First-principles data

LaSbO4 [P21/c], (11-2) surface, ending in half a plane of O over O, 2 O, half a plane of O and Sb2O
functional: r2SCAN
position of filled surface states above the valence band edge: 0.42 eV
unoccupied surface-state position below the conduction band edge: 0.10 eV
mean in-plane tensile surface stress: 1.8 N/m

tetragonal Au2 Ca1 O4 [I4_1/a, No. 88], La_Ca center
functional: r²SCAN with HSE06 band edges
remark: further charges may be stable
number of unpaired spins in charge state +1: 0.00
number of unpaired spins in charge state 0: 1

beta-PtO2 [Pnnm, No. 58], Cl_O center, in equilibrium with the phases into which the crystal would decompose
functional: r²SCAN with HSE06 band edges
remark: further charges may be stable
formation energy for E_F in the middle of the band gap: 2.98 eV

monoclinic Ag2 Cr1 O6 P1 [C2/m, No. 12]
functional: r2SCAN
d_NN(P–O): 1.53 Å
d_NN(Cr–O): 1.59 Å
d_NN(Ag–O): 2.21 Å